DFT results

According to HSE03, BaIrSiO$_6$ (space group #149) has a largest spin moment on one atom of 1.353 μB.
At the MS-B86bl level, Rb3Cr3Se2S4 (space group P1) shows a largest spin moment on one atom of 3.079 μB.
At the r²SCAN+rVV10 level, CsRb3Cu2O4 (space group Amm2) shows a largest spin moment on one atom of 0.417 μB.
According to HSE06+D3(BJ), MgVI$_4$ (space group #166) (uniaxial strain ∥ [11-20]: +3.6%, transverse dimensions constant) has a largest spin moment on one atom of 2.828 μB, an energy relative to the unstrained cell of 7.114 meV/atom and a uniaxial stress, positive in tension of 1.953 GPa.
According to mBEEF, Cs$_2$NaMoF$_6$ (space group #225) has a largest spin moment on one atom of 2.606 μB.
At the r²SCAN0 level, RbFeTe$_2$ (space group #15) shows a largest spin moment on one atom of 3.742 μB.
According to r²SCAN+D3(BJ), AgCuAsO4 (space group I-4) (+4.5% shear strain between [100] and [001]) has a largest spin moment on one atom of 0.655 μB, an energy relative to the unstrained cell of 1.865 meV/atom and a shear stress of 1.010 GPa.
At the LDA (VWN) level, CsErS$_2$ (space group #166) shows a largest spin moment on one atom of 2.688 μB.
At the r2SCAN level, FeCuC5N6O (space group I4mm) (+2.4% biaxial strain in the (001) plane, other dimensions held) shows a largest spin moment on one atom of 0.747 μB, an energy relative to the unstrained cell of 11.40 meV/atom and a mean in-plane stress, positive in tension of 3.621 GPa.
According to PBE0, Ba$_2$CrSbO$_6$ (space group #225) has a largest spin moment on one atom of 2.619 μB.
According to revPBE0, MnCoF$_6$ (space group #148) (remark: not the ground state) has a largest spin moment on one atom of 2.962 μB.
At the r²SCAN+D3(BJ)-ATM level, K$_2$TiRuF$_6$ (space group #225) (remark: doubtful) shows a largest spin moment on one atom of 2.460 μB.